First-principles data

ωB97M-V/SMD//B3LYP-D4 gives the aqueous cleavage of the Si-O bond of Si(OH)F2-OSiH3 (a cluster model of SiO2) by F⁻ (4 further explicit waters, etchant at 1 mol/L, associative path) (remark: this method missed its lab check) an electronic energy of the fourth saddle point (hydrogen transfer) measured from the separated-reactant limit of -37.3 kJ/mol, an E(adduct INT4) − E(separated reactants) of -54.0 kJ/mol, an electronic energy of TS5 (Si–O bond cleavage) relative to the separated reactants of -52.8 kJ/mol and an electronic energy of the product complex relative to the isolated reactants of -81.7 kJ/mol.